Relaxed structures from a DFT study of O on P's site at the intrinsic stacking fault on (111) in AlP (F-43m)

They can include metastable forms, forms that only their symmetry keeps from distorting, and reference structures, such as a clean host or a free molecule. Many lattices were held, and may come from another functional. Learned potentials proposed many of the starting structures, and made any amorphous part.

A periodic cell with the fault and a point defect at one site (96 Al, 1 O and 95 P atoms, charge +1), relaxed in r2SCAN:
192
Lattice="11.6084 -6.7021 0 0 13.4042 0 0 0 25.2968" pbc="T T T"
P 7.739 0 2.349
P 3.87 6.702 2.349
P 5.804 -3.351 2.352
P 9.672 -3.348 2.353
P 0 0 2.353
P 3.873 0 2.353
P 9.672 3.348 2.353
P 1.936 3.354 2.353
P 5.805 3.351 2.352
P 0 6.701 2.352
P 7.736 6.702 2.353
P 1.937 10.05 2.353
Al 7.737 -4.467 3.131
Al 1.937 -1.119 3.128
Al 5.808 -1.118 3.137
Al 9.673 -1.114 3.137
Al 0 2.237 3.128
Al 3.871 2.235 3.131
Al 7.737 2.231 3.137
Al 1.936 5.589 3.137
Al 5.801 5.584 3.137
Al 9.672 5.584 3.128
Al 0 8.934 3.131
Al 3.872 8.933 3.137
P 7.727 -4.461 5.51
P 1.94 -1.12 5.508
P 5.811 -1.12 5.515
P 9.673 -1.111 5.515
P 0.001 2.239 5.508
P 3.882 2.241 5.51
P 7.734 2.23 5.515
P 1.936 5.591 5.515
P 5.799 5.582 5.515
P 9.669 5.582 5.508
P 0 8.921 5.51
P 3.875 8.932 5.515
Al 9.661 -5.578 6.253
Al 3.88 -2.24 6.293
Al 7.747 -2.23 6.309
Al 1.948 1.124 6.253
Al 5.805 1.108 6.309
Al 9.667 1.121 6.309
Al 0 4.479 6.293
Al 3.863 4.472 6.309
Al 7.73 4.462 6.292
Al 1.943 7.823 6.309
Al 5.805 7.81 6.309
Al 0.001 11.155 6.253
P 9.636 -5.564 8.657
P 3.889 -2.245 8.665
P 7.755 -2.237 8.686
P 1.974 1.138 8.657
P 5.795 1.104 8.686
P 9.669 1.131 8.686
P 0.001 4.489 8.665
P 3.855 4.465 8.686
P 7.721 4.457 8.665
P 1.941 7.833 8.686
P 5.815 7.806 8.686
P 0.001 11.125 8.657
Al 0.001 -0.001 8.954
Al 5.823 -3.362 9.474
Al 9.701 -3.329 9.488
Al 3.877 -0.035 9.489
Al 7.74 -0.001 9.487
Al 5.787 3.34 9.474
Al 1.909 3.373 9.489
Al 9.641 3.362 9.489
Al 0.001 6.723 9.474
Al 3.87 6.702 9.487
Al 7.733 6.667 9.488
Al 1.969 10.064 9.489
P 5.821 -3.361 11.844
P 5.789 3.341 11.844
P 0.001 6.72 11.844
P 9.749 -3.474 11.857
P 3.727 -0.004 11.858
P 7.74 -0.001 11.862
P 1.861 3.228 11.858
P 9.743 3.476 11.858
P 3.87 6.701 11.862
P 7.883 6.698 11.858
P 1.867 10.178 11.858
O 0 -0.001 12.335
Al 7.789 -2.283 12.638
Al 3.878 -2.239 12.636
Al 5.739 1.098 12.638
Al 9.692 1.183 12.638
Al 3.821 4.419 12.638
Al 0.001 4.477 12.636
Al 7.732 4.463 12.636
Al 5.872 7.8 12.638
Al 1.918 7.885 12.638
Al 9.957 -5.748 12.669
Al 1.653 0.953 12.669
Al 0.001 11.496 12.669
P 9.712 -5.608 15.02
P 3.882 -2.241 15.007
P 7.755 -2.243 15.006
P 1.898 1.095 15.02
P 5.79 1.107 15.006
P 9.674 1.134 15.007
P 0.001 4.481 15.007
P 3.855 4.459 15.006
P 7.728 4.461 15.007
P 1.936 7.836 15.006
P 5.821 7.809 15.006
P 0.001 11.213 15.02
Al 5.818 -3.359 15.798
Al 9.689 -3.356 15.797
Al 3.859 -0.011 15.797
Al 7.74 -0.001 15.787
Al 1.921 3.346 15.797
Al 5.792 3.343 15.799
Al 9.672 3.365 15.797
Al 0.001 6.716 15.799
Al 3.87 6.702 15.787
Al 7.751 6.691 15.797
Al 1.939 10.068 15.797
Al 0.001 -0.001 15.902
P 5.807 -3.353 18.164
P 9.677 -3.356 18.165
P 0.001 0 18.241
P 3.865 -0.001 18.165
P 7.739 0 18.156
P 1.932 3.346 18.165
P 5.802 3.349 18.164
P 9.676 3.356 18.165
P 0 6.705 18.164
P 3.87 6.702 18.156
P 7.745 6.701 18.165
P 1.933 10.058 18.165
Al 7.741 -4.469 18.958
Al 1.945 -1.123 18.982
Al 5.805 -1.117 18.951
Al 9.674 -1.118 18.951
Al 0.001 2.245 18.982
Al 3.868 2.233 18.958
Al 7.74 2.233 18.951
Al 1.936 5.585 18.951
Al 5.805 5.585 18.951
Al 9.665 5.579 18.982
Al 0.001 8.938 18.958
Al 3.87 8.935 18.951
P 7.74 -4.468 21.327
P 1.939 -1.12 21.346
P 5.805 -1.117 21.322
P 9.674 -1.116 21.322
P 0 2.239 21.346
P 3.869 2.234 21.327
P 7.738 2.234 21.322
P 1.935 5.586 21.322
P 5.804 5.585 21.322
P 9.669 5.583 21.346
P 0 8.937 21.327
P 3.87 8.936 21.322
Al 9.672 -5.584 22.123
Al 3.875 -2.237 22.12
Al 7.74 -2.233 22.113
Al 1.937 1.118 22.123
Al 5.805 1.116 22.113
Al 9.673 1.117 22.113
Al 0 4.475 22.12
Al 3.869 4.469 22.113
Al 7.733 4.465 22.12
Al 1.936 7.819 22.113
Al 5.804 7.818 22.113
Al 0 11.168 22.123
P 9.672 -5.584 24.494
P 3.872 -2.236 24.491
P 7.739 -2.234 24.485
P 1.936 1.118 24.494
P 5.804 1.117 24.485
P 9.673 1.117 24.485
P 0 4.472 24.491
P 3.869 4.469 24.485
P 7.736 4.466 24.491
P 1.935 7.819 24.485
P 5.804 7.819 24.485
P 0 11.169 24.494
Al 5.806 -3.352 25.274
Al 9.673 -3.349 25.274
Al 0 0 25.274
Al 3.872 -0.001 25.274
Al 7.739 0 25.271
Al 5.802 3.35 25.274
Al 9.672 3.349 25.274
Al 1.935 3.354 25.274
Al 0 6.705 25.274
Al 3.87 6.702 25.271
Al 7.737 6.701 25.274
Al 1.937 10.052 25.274

A periodic cell with the fault and a point defect at one site (96 Al, 1 O and 95 P atoms, charge +1), relaxed in r2SCAN:
192
Lattice="11.6084 -6.7021 0 0 13.4042 0 0 0 25.2968" pbc="T T T"
P 9.673 -3.365 2.367
P 3.86 -0.01 2.371
P 7.734 -0.012 2.354
P 11.602 0.002 2.364
P 1.926 3.341 2.371
P 5.781 3.332 2.374
P 9.664 3.343 2.359
P 3.861 6.696 2.354
P 7.731 6.69 2.359
P 11.602 6.693 2.366
P 5.807 10.039 2.364
P 1.927 10.052 2.367
Al 5.8 -1.129 3.144
Al 9.669 -1.127 3.142
Al 7.727 2.222 3.139
Al 1.927 5.58 3.144
Al 5.792 5.573 3.14
Al 9.667 5.576 3.148
Al 3.863 8.93 3.142
Al 11.604 -4.483 3.165
Al 3.844 2.215 3.183
Al 11.6 2.237 3.16
Al 7.741 8.92 3.159
Al 1.924 12.283 3.165
P 11.596 -4.486 5.55
P 5.798 -1.132 5.519
P 9.665 -1.129 5.516
P 7.719 2.218 5.512
P 11.593 2.244 5.543
P 1.922 5.581 5.519
P 5.784 5.57 5.512
P 9.659 5.572 5.528
P 3.859 8.928 5.516
P 7.744 8.911 5.543
P 3.818 2.2 5.576
P 1.917 12.278 5.55
Al 7.734 -2.251 6.303
Al 11.6 -2.242 6.304
Al 5.787 1.101 6.304
Al 9.658 1.106 6.295
Al 3.851 4.454 6.304
Al 7.717 4.451 6.29
Al 11.587 4.48 6.348
Al 1.922 7.817 6.303
Al 5.79 7.804 6.295
Al 9.678 7.788 6.348
Al 3.862 11.16 6.304
Al 1.876 1.079 6.405
P 7.735 -2.255 8.679
P 11.603 -2.244 8.679
P 5.785 1.101 8.679
P 9.652 1.093 8.666
P 7.713 4.45 8.657
P 3.849 4.454 8.679
P 11.574 4.475 8.749
P 1.917 7.821 8.679
P 5.776 7.807 8.666
P 9.665 7.782 8.749
P 3.861 11.166 8.679
P 1.809 1.041 8.839
Al 9.674 -3.365 9.47
Al 3.843 -0.002 9.455
Al 7.726 -0.023 9.465
Al 11.595 -0.006 9.46
Al 1.923 3.325 9.455
Al 5.786 3.337 9.458
Al 9.632 3.319 9.455
Al 3.846 6.697 9.465
Al 7.694 6.678 9.454
Al 5.795 10.039 9.461
Al 1.926 10.056 9.47
Al 11.464 6.616 9.776
O 11.16 6.441 11.668
P 9.753 -3.486 11.839
P 5.808 -3.346 11.838
P 3.921 -0.025 11.84
P 7.79 -0.046 11.844
P 5.778 3.334 11.839
P 1.94 3.406 11.84
P 9.649 3.365 11.824
P 0.008 6.701 11.838
P 7.74 6.671 11.824
P 3.857 6.767 11.844
P 1.859 10.187 11.839
Al 11.482 4.716 12.46
Al 9.827 7.583 12.461
Al 7.79 -2.308 12.633
Al 5.876 1.1 12.649
Al 9.701 1.128 12.64
Al 7.707 4.448 12.624
Al 3.892 4.536 12.649
Al 5.828 7.835 12.64
Al 1.898 7.898 12.633
Al 11.594 -2.229 12.665
Al 3.868 11.153 12.665
Al 2.394 1.38 12.829
P 9.741 -5.623 14.874
P 0.002 11.246 14.874
P 3.892 -2.228 15.025
P 7.771 -2.241 15.002
P 5.834 1.121 15.018
P 9.698 1.14 15.008
P 0.017 4.484 15.025
P 3.889 4.491 15.018
P 7.741 4.469 14.994
P 1.945 7.849 15.002
P 5.837 7.828 15.008
P 1.969 1.136 15.076
Al 9.702 -3.386 15.757
Al 5.834 -3.349 15.807
Al 3.924 -0.009 15.838
Al 7.776 -0.001 15.801
Al 1.955 3.401 15.838
Al 5.82 3.36 15.812
Al 9.701 3.39 15.758
Al 0.017 6.726 15.807
Al 3.888 6.734 15.801
Al 7.787 6.705 15.758
Al 11.603 6.698 15.809
Al 1.919 10.094 15.757
P 9.688 -3.367 18.133
P 9.697 3.369 18.134
P 7.767 6.712 18.134
P 1.929 10.072 18.133
P 5.819 -3.344 18.17
P 0.02 0.011 18.166
P 3.89 0.007 18.192
P 7.76 0.002 18.165
P 1.952 3.364 18.192
P 5.821 3.36 18.172
P 0.015 6.71 18.17
P 3.883 6.717 18.165
Al 9.691 -1.128 18.946
Al 7.765 2.243 18.947
Al 5.826 5.601 18.947
Al 3.87 8.955 18.946
Al 7.754 -4.468 18.954
Al 1.949 -1.115 18.965
Al 5.829 -1.114 18.972
Al 0.01 2.243 18.965
Al 3.89 2.245 18.977
Al 1.951 5.603 18.972
Al 9.687 5.592 18.955
Al 0.009 8.948 18.953
P 7.747 -4.47 21.322
P 1.941 -1.116 21.332
P 5.815 -1.117 21.338
P 9.683 -1.124 21.318
P 0.006 2.235 21.332
P 3.879 2.237 21.34
P 7.751 2.237 21.319
P 1.943 5.591 21.338
P 5.815 5.59 21.319
P 9.68 5.586 21.324
P 0.005 8.94 21.322
P 3.87 8.944 21.318
Al 9.679 -5.586 22.122
Al 3.876 -2.232 22.127
Al 7.75 -2.238 22.122
Al 1.941 1.118 22.126
Al 5.817 1.119 22.123
Al 9.681 1.113 22.112
Al 0.007 4.469 22.126
Al 3.88 4.473 22.123
Al 7.744 4.468 22.12
Al 1.939 7.827 22.122
Al 5.807 7.823 22.112
Al 0.004 11.171 22.122
P 7.744 -2.243 24.493
P 1.935 1.112 24.497
P 5.805 1.112 24.495
P 9.674 1.112 24.485
P 0.001 4.465 24.499
P 3.869 4.465 24.495
P 7.733 4.46 24.494
P 11.607 4.465 24.493
P 1.934 7.821 24.493
P 5.804 7.816 24.485
P 9.674 7.813 24.493
P 3.872 11.166 24.499
Al 9.676 -3.359 25.288
Al 3.869 -0.004 25.29
Al 7.741 -0.007 25.278
Al 1.935 3.346 25.29
Al 5.797 3.342 25.292
Al 9.671 3.345 25.28
Al -0.001 6.702 25.285
Al 3.868 6.7 25.278
Al 7.737 6.696 25.28
Al 5.808 10.046 25.285
Al 1.933 10.053 25.288
Al -0.001 13.399 25.287

A periodic cell with the fault and a point defect at one site (96 Al, 1 O and 95 P atoms, charge +1), relaxed in r2SCAN:
192
Lattice="11.6084 -6.7021 0 0 13.4042 0 0 0 25.2968" pbc="T T T"
Al 5.815 -3.357 -0.001
P 5.832 -3.366 2.377
P 9.687 -3.358 2.374
P 0.01 -0.005 2.369
P 3.881 -0.008 2.362
P 7.751 -0.002 2.357
P 1.939 3.341 2.371
P 5.805 3.341 2.367
P 9.685 3.353 2.371
P 0.01 6.708 2.367
P 3.878 6.694 2.357
P 7.752 6.695 2.374
P 1.948 10.049 2.362
Al 5.82 -1.125 3.142
Al 9.686 -1.118 3.147
Al 7.749 2.231 3.145
Al 1.943 5.579 3.145
Al 5.812 5.577 3.147
Al 3.885 8.928 3.142
Al 7.768 -4.484 3.186
Al 1.946 -1.123 3.151
Al 0.009 2.223 3.169
Al 3.871 2.221 3.163
Al 9.689 5.584 3.169
Al 0.013 8.943 3.163
P 1.954 -1.127 5.531
P 5.828 -1.13 5.515
P 9.69 -1.118 5.522
P 3.868 2.212 5.546
P 7.753 2.229 5.519
P 1.947 5.576 5.519
P 5.814 5.572 5.522
P 0.02 8.949 5.546
P 3.893 8.922 5.515
P 7.795 -4.5 5.579
P 0.017 2.219 5.553
P 9.696 5.579 5.553
Al 3.896 -2.249 6.292
Al 7.762 -2.245 6.307
Al 5.822 1.105 6.298
Al 9.691 1.118 6.306
Al 0.013 4.463 6.307
Al 3.878 4.454 6.306
Al 7.75 4.46 6.307
Al 1.955 7.811 6.299
Al 5.826 7.806 6.307
Al 9.737 -5.621 6.408
Al 1.935 1.089 6.351
Al 0.025 11.185 6.351
P 3.899 -2.252 8.66
P 7.763 -2.247 8.682
P 5.836 1.106 8.67
P 9.695 1.12 8.682
P 3.877 4.448 8.682
P 0.009 4.459 8.682
P 7.751 4.465 8.682
P 1.96 7.797 8.67
P 5.827 7.804 8.682
P 9.803 -5.66 8.842
P 1.947 1.08 8.752
P 0.038 11.178 8.752
Al 5.827 -3.364 9.461
Al 9.689 -3.377 9.457
Al 3.918 -0.024 9.458
Al 7.766 -0.004 9.468
Al 1.938 3.338 9.474
Al 5.817 3.338 9.464
Al 9.686 3.355 9.474
Al 0.017 6.697 9.464
Al 3.887 6.68 9.468
Al 7.769 6.701 9.457
Al 1.98 10.022 9.458
Al 0.148 -0.085 9.779
O 0.45 13.142 11.672
P 5.833 -3.368 11.843
P 9.671 -3.296 11.843
P 3.871 -0.032 11.827
P 11.603 -0.002 11.841
P 7.754 0.064 11.847
P 1.858 3.214 11.843
P 5.802 3.356 11.841
P 9.752 3.484 11.843
P 3.821 6.656 11.847
P 7.689 6.676 11.843
P 1.962 10.066 11.827
Al 1.783 0.879 12.463
Al 0.129 11.417 12.464
Al 3.904 -2.255 12.627
Al 5.782 1.132 12.643
Al 9.713 1.195 12.636
Al 3.82 4.393 12.636
Al 1.91 7.829 12.643
Al 7.719 -2.166 12.653
Al 0.017 4.472 12.669
Al 7.742 4.45 12.669
Al 5.735 7.802 12.653
Al 9.215 -5.322 12.833
P 1.869 1.078 14.877
P 0 11.244 14.878
P 3.869 -2.235 14.997
P 7.721 -2.212 15.022
P 11.593 -2.22 15.028
P 5.773 1.124 15.012
P 9.665 1.146 15.005
P 3.839 4.46 15.005
P 7.718 4.473 15.028
P 1.912 7.841 15.012
P 5.776 7.822 15.022
P 9.64 -5.567 15.08
Al 5.79 -3.343 15.816
Al 9.655 -3.302 15.841
Al 0.007 -0.005 15.813
Al 3.823 0.001 15.761
Al 7.722 0.031 15.804
Al 11.593 0.022 15.811
Al 1.909 3.314 15.76
Al 5.776 3.352 15.811
Al 9.691 3.39 15.76
Al 3.834 6.7 15.804
Al 7.686 6.692 15.842
Al 1.91 10.091 15.762
P 3.843 0.01 18.137
P 1.922 3.334 18.136
P 9.681 3.37 18.137
P 1.913 10.071 18.137
P 11.59 -6.692 18.169
P 5.79 -3.343 18.176
P 9.658 -3.338 18.195
P 7.728 0.015 18.168
P 11.595 0.007 18.174
P 5.791 3.358 18.174
P 3.85 6.704 18.168
P 7.72 6.709 18.195
Al 5.784 -1.101 18.95
Al 7.741 2.253 18.949
Al 1.919 5.573 18.949
Al 7.72 -4.458 18.98
Al 11.6 -4.459 18.968
Al 1.923 -1.111 18.958
Al 9.659 -1.099 18.976
Al 3.856 2.233 18.957
Al 11.602 2.246 18.957
Al 5.781 5.588 18.976
Al 9.661 5.587 18.968
Al 3.845 8.945 18.95
P 7.732 -4.464 21.343
P 11.605 -4.466 21.335
P 1.931 -1.115 21.328
P 5.797 -1.111 21.322
P 9.668 -1.11 21.342
P 3.863 2.233 21.325
P 7.74 2.244 21.322
P 11.606 2.24 21.325
P 1.927 5.579 21.322
P 5.795 5.586 21.342
P 9.67 5.587 21.335
P 3.86 8.94 21.322
Al 9.67 -5.583 22.129
Al 3.867 -2.233 22.123
Al 7.731 -2.227 22.126
Al 11.603 -2.232 22.13
Al 1.932 1.117 22.125
Al 5.804 1.123 22.115
Al 9.672 1.127 22.125
Al 3.86 4.465 22.125
Al 7.735 4.471 22.13
Al 11.607 4.47 22.125
Al 1.93 7.817 22.115
Al 5.794 7.823 22.126
P 9.677 -5.587 24.5
P 3.879 -2.239 24.497
P 7.743 -2.234 24.498
P 1.938 1.113 24.496
P 5.808 1.116 24.488
P 9.678 1.122 24.496
P 0.002 4.469 24.503
P 3.868 4.462 24.496
P 7.74 4.467 24.503
P 1.938 7.817 24.488
P 5.807 7.817 24.498
P 0.005 11.17 24.496
Al 9.677 -3.354 25.293
Al 0.004 -0.002 25.29
Al 3.875 -0.003 25.283
Al 7.744 0.001 25.281
Al 1.935 3.345 25.292
Al 5.804 3.347 25.288
Al 9.679 3.354 25.291
Al 0.004 6.706 25.288
Al 3.871 6.698 25.281
Al 7.743 6.701 25.293
Al 1.941 10.05 25.283

A periodic cell with the fault and a point defect at one site (96 Al, 1 O and 95 P atoms, charge +1), relaxed in r2SCAN:
192
Lattice="11.6084 -6.7021 0 0 13.4042 0 0 0 25.2968" pbc="T T T"
P 5.806 -3.352 2.351
P 9.676 -3.351 2.353
P 0.001 -0.001 2.354
P 3.872 -0.001 2.354
P 7.741 0 2.351
P 1.936 3.352 2.354
P 5.805 3.351 2.353
P 9.675 3.35 2.351
P 0.001 6.702 2.351
P 3.872 6.702 2.351
P 7.74 6.702 2.351
P 1.936 10.054 2.353
Al 7.74 -4.468 3.137
Al 1.936 -1.115 3.138
Al 5.808 -1.118 3.136
Al 9.674 -1.116 3.137
Al 0.003 2.233 3.138
Al 3.869 2.233 3.138
Al 7.742 2.234 3.137
Al 1.937 5.587 3.136
Al 5.807 5.586 3.137
Al 9.674 5.584 3.135
Al 0.002 8.935 3.137
Al 3.871 8.935 3.137
P 7.736 -4.465 5.511
P 1.936 -1.116 5.518
P 5.806 -1.117 5.51
P 9.67 -1.115 5.511
P 0.002 2.233 5.518
P 3.87 2.234 5.519
P 7.744 2.237 5.511
P 1.936 5.585 5.51
P 5.81 5.587 5.511
P 9.674 5.585 5.51
P 0.001 8.931 5.511
P 3.87 8.931 5.511
Al 7.738 -2.233 6.299
Al 11.606 -2.229 6.287
Al 1.936 1.117 6.299
Al 5.812 1.117 6.287
Al 9.675 1.117 6.302
Al 3.874 4.473 6.287
Al 7.742 4.469 6.299
Al 11.607 4.462 6.287
Al 1.936 7.817 6.299
Al 5.805 7.819 6.301
Al 9.668 7.82 6.287
Al 3.873 11.165 6.287
P 9.659 -5.577 8.66
P 7.731 -2.23 8.677
P 11.594 -2.225 8.661
P 1.935 1.117 8.713
P 5.819 1.125 8.661
P 9.674 1.117 8.68
P 3.884 4.477 8.661
P 7.747 4.472 8.677
P 1.935 7.81 8.677
P 5.804 7.819 8.68
P 0 11.153 8.66
P 3.87 11.154 8.661
Al 3.909 -0.023 9.421
Al 1.935 3.397 9.421
Al 11.569 6.679 9.421
Al 9.666 -3.346 9.458
Al 7.741 0.002 9.476
Al 11.605 0.001 9.476
Al 9.675 3.348 9.476
Al 5.813 3.356 9.459
Al 3.873 6.703 9.476
Al 7.737 6.704 9.476
Al 1.935 10.043 9.458
Al 5.803 10.05 9.476
P 9.654 -3.34 11.837
P 3.922 -0.031 11.819
P 1.934 3.413 11.819
P 5.822 3.362 11.837
P 11.554 6.671 11.818
P 1.934 10.031 11.837
P 7.728 0.013 11.86
P 11.602 -0.015 11.86
Al 1.934 1.117 11.91
P 9.689 3.354 11.86
P 3.874 6.687 11.86
P 7.748 6.715 11.86
P 5.788 10.056 11.86
Al 7.72 -2.223 12.648
Al 7.757 4.479 12.648
Al 1.934 7.798 12.648
Al 9.666 -5.549 12.661
Al 11.573 -2.246 12.661
Al 9.673 1.117 12.658
Al 5.81 1.153 12.661
Al 3.903 4.456 12.661
Al 5.803 7.819 12.658
Al 0.027 11.146 12.661
Al 3.841 11.146 12.661
P 9.816 -5.582 15.03
P 7.724 -2.226 15.02
P 3.794 -2.111 15.03
P 5.661 1.12 15.03
P 9.673 1.117 15.032
P 0.068 4.343 15.03
P 3.799 4.343 15.03
P 7.751 4.476 15.019
P 1.934 7.804 15.02
P 5.803 7.82 15.032
P 0.073 11.293 15.03
O 1.934 1.117 15.535
Al 5.754 -3.304 15.802
Al 9.669 -3.348 15.808
Al 7.673 0.019 15.802
Al 0.285 0.166 15.832
Al 3.583 0.165 15.832
Al 1.934 3.021 15.832
Al 5.807 3.354 15.808
Al 9.722 3.398 15.802
Al 0.015 6.637 15.802
Al 3.853 6.637 15.802
Al 7.803 6.721 15.802
Al 1.934 10.049 15.808
P 9.675 -3.352 18.174
P 0.032 0.019 18.174
P 3.836 0.019 18.174
P 7.728 0.009 18.164
P 11.607 -0.014 18.164
P 1.934 3.313 18.174
P 5.802 3.35 18.174
P 9.686 3.357 18.163
P 3.871 6.689 18.164
P 7.75 6.711 18.164
P 1.934 10.055 18.175
P 5.791 10.059 18.164
Al 5.79 -1.109 18.942
Al 1.935 5.569 18.942
Al 9.687 5.593 18.942
Al 7.734 -4.46 18.958
Al 11.605 -4.466 18.999
Al 9.664 -1.117 18.958
Al 3.872 2.236 18.999
Al 7.743 2.242 18.957
Al 5.813 5.585 18.957
Al 0.004 8.929 18.958
Al 3.865 8.929 18.958
Al 1.934 12.284 18.999
P 7.736 -4.465 21.325
P 5.796 -1.112 21.314
P 9.67 -1.115 21.325
P 7.744 2.237 21.325
P 1.935 5.575 21.314
P 5.809 5.587 21.325
P 9.683 5.59 21.314
P 0.001 8.931 21.325
P 3.87 8.932 21.325
P 11.606 -4.466 21.354
P 3.873 2.236 21.354
P 1.935 12.284 21.354
Al 7.733 -2.23 22.112
Al 11.606 -2.228 22.122
Al 1.936 1.117 22.135
Al 5.812 1.117 22.123
Al 9.674 1.117 22.118
Al 3.873 4.475 22.123
Al 7.746 4.472 22.112
Al 11.605 4.462 22.122
Al 1.936 7.812 22.112
Al 5.805 7.819 22.118
Al 9.667 7.819 22.123
Al 3.874 11.165 22.122
P 3.873 -2.236 24.491
P 7.739 -2.233 24.483
P 1.936 1.117 24.5
P 5.808 1.116 24.491
P 9.675 1.117 24.487
P 0.001 4.471 24.491
P 3.872 4.471 24.491
P 7.742 4.469 24.484
P 1.936 7.817 24.484
P 5.806 7.819 24.487
P 9.673 7.818 24.491
P -0.001 11.168 24.49
Al 5.807 -3.352 25.277
Al 9.674 -3.35 25.275
Al 3.873 -0.001 25.278
Al 7.742 -0.001 25.276
Al 1.936 3.354 25.278
Al 5.807 3.352 25.276
Al 9.674 3.35 25.276
Al 0.002 6.704 25.277
Al 3.871 6.704 25.277
Al 7.739 6.701 25.276
Al 1.936 10.052 25.275
Al -0.001 13.403 25.278

A periodic cell with the fault and a point defect at one site (96 Al, 1 O and 95 P atoms, charge +1), relaxed in r2SCAN:
192
Lattice="11.6084 -6.7021 0 0 13.4042 0 0 0 25.2968" pbc="T T T"
P 5.808 -3.35 2.359
P 9.673 -3.347 2.35
P 0.001 0.002 2.355
P 3.869 0 2.356
P 7.739 0 2.357
P 1.933 3.352 2.356
P 5.802 3.351 2.357
P 9.674 3.354 2.36
P 0.001 6.708 2.359
P 3.868 6.705 2.357
P 7.74 6.704 2.36
P 1.937 10.053 2.351
Al 11.607 -4.465 3.146
Al 1.935 -1.117 3.146
Al 5.805 -1.115 3.147
Al 9.677 -1.115 3.148
Al 3.868 2.235 3.148
Al 7.738 2.235 3.146
Al 1.935 5.587 3.147
Al 5.803 5.586 3.146
Al 9.677 5.589 3.15
Al 3.872 8.941 3.148
Al 7.746 -4.467 3.152
Al 0.003 8.944 3.152
P 7.759 -4.467 5.53
P 1.942 -1.11 5.524
P 5.813 -1.113 5.521
P 9.688 -1.112 5.524
P 0.008 2.24 5.524
P 3.875 2.239 5.523
P 7.743 2.237 5.521
P 1.941 5.593 5.521
P 5.807 5.59 5.521
P 9.684 5.593 5.525
P 3.879 8.949 5.524
P 0.009 8.956 5.53
Al 9.695 -5.585 6.331
Al 3.878 -2.22 6.318
Al 7.751 -2.229 6.304
Al 1.942 1.123 6.311
Al 5.808 1.119 6.311
Al 9.684 1.126 6.303
Al 0.015 4.471 6.318
Al 3.872 4.473 6.311
Al 7.747 4.475 6.3
Al 1.943 7.83 6.304
Al 5.815 7.827 6.303
Al 0.009 11.192 6.331
P 9.715 -5.588 8.719
P 3.88 -2.207 8.7
P 7.755 -2.225 8.678
P 1.953 1.13 8.693
P 5.81 1.123 8.69
P 9.693 1.129 8.677
P 0.026 4.467 8.7
P 3.876 4.474 8.69
P 7.757 4.481 8.672
P 1.948 7.832 8.678
P 5.822 7.833 8.677
P 0.016 11.21 8.719
Al 5.815 -3.336 9.468
Al 9.687 -3.343 9.473
Al 3.871 0.028 9.511
Al 7.756 0.011 9.46
Al 1.958 3.342 9.511
Al 5.824 3.365 9.456
Al 9.69 3.364 9.467
Al 0.017 6.708 9.468
Al 3.886 6.715 9.461
Al 7.757 6.713 9.467
Al 1.947 10.064 9.473
Al 0.056 0.034 9.567
P 7.768 0.012 11.839
P 5.83 3.369 11.831
P 9.692 3.369 11.849
P 3.892 6.725 11.839
P 7.761 6.713 11.849
P 5.813 -3.329 11.851
P 9.684 -3.345 11.854
P 3.879 0.038 11.918
P 1.97 3.345 11.918
P 0.021 6.703 11.851
P 1.943 10.063 11.854
P 0.126 0.075 12.007
Al 9.7 -5.583 12.622
Al 3.872 -2.22 12.64
Al 7.75 -2.219 12.634
Al 5.849 1.142 12.627
Al 9.698 1.125 12.631
Al 0.011 4.468 12.64
Al 3.911 4.499 12.627
Al 7.754 4.48 12.632
Al 1.951 7.826 12.634
Al 5.821 7.841 12.631
Al 0.013 11.196 12.622
Al 2.079 1.203 12.941
O 2.381 1.378 14.833
P 9.62 -5.554 15.009
P 7.732 -2.234 15.011
P 3.794 -2.096 15.008
P 9.686 1.058 15.009
P 5.799 1.151 14.998
P 0.078 4.339 15.008
P 11.606 4.411 15.009
P 3.894 4.451 14.999
P 7.761 4.484 15.014
P 1.929 7.818 15.012
P 5.757 7.864 15.009
Al 3.713 0.238 15.629
Al 2.059 3.103 15.628
Al 5.751 -3.28 15.794
Al 9.676 -3.324 15.826
Al 7.715 -0.006 15.803
Al 9.65 3.287 15.814
Al 5.833 3.371 15.804
Al 0.032 6.625 15.794
Al 3.85 6.69 15.803
Al 7.669 6.718 15.814
Al 1.957 10.047 15.826
Al 11.153 6.443 15.98
P 3.788 0.045 18.035
P 1.931 3.262 18.035
P 9.65 -3.351 18.179
P 7.711 -0.001 18.164
P 11.595 -0.032 18.156
P 5.791 3.346 18.171
P 9.66 3.331 18.177
P 3.852 6.682 18.164
P 7.712 6.704 18.177
P 11.583 6.689 18.219
P 1.921 10.035 18.179
P 5.768 10.06 18.155
Al 11.595 -4.448 18.948
Al 5.739 -1.093 18.893
Al 1.921 5.519 18.894
Al 1.944 12.268 18.948
Al 9.647 -1.116 18.967
Al 3.849 2.225 18.953
Al 7.716 2.225 18.973
Al 11.597 2.204 18.962
Al 5.782 5.573 18.973
Al 9.617 5.555 18.998
Al 3.855 8.916 18.967
Al 7.705 8.945 18.962
P 11.601 -4.473 21.313
P 5.765 -1.109 21.277
P 9.656 -1.12 21.329
P 3.855 2.227 21.317
P 7.726 2.228 21.336
P 11.598 2.218 21.326
P 1.921 5.55 21.278
P 5.791 5.579 21.336
P 9.658 5.578 21.349
P 3.857 8.925 21.329
P 7.719 8.938 21.326
P 1.925 12.286 21.314
Al 7.706 -2.225 22.1
Al 11.596 -2.239 22.114
Al 1.925 1.113 22.118
Al 5.787 1.109 22.116
Al 9.661 1.112 22.128
Al 3.853 4.459 22.116
Al 7.719 4.458 22.136
Al 11.604 4.455 22.116
Al 1.925 7.788 22.101
Al 5.792 7.813 22.129
Al 9.659 7.825 22.116
Al 3.857 11.164 22.114
P 7.723 -2.231 24.474
P 11.601 -2.236 24.483
P 1.927 1.114 24.486
P 5.794 1.113 24.486
P 9.667 1.115 24.495
P 3.86 4.464 24.486
P 7.731 4.465 24.5
P 11.605 4.465 24.485
P 1.929 7.806 24.475
P 5.798 7.817 24.495
P 9.667 7.82 24.485
P 3.863 11.167 24.484
Al 9.662 -3.348 25.273
Al 3.862 -0.004 25.281
Al 7.731 -0.002 25.282
Al 11.604 -0.003 25.283
Al 1.926 3.349 25.281
Al 5.794 3.346 25.283
Al 9.67 3.349 25.285
Al 3.863 6.698 25.282
Al 7.734 6.702 25.286
Al 11.602 6.7 25.279
Al 1.931 10.044 25.273
Al 5.799 10.053 25.283
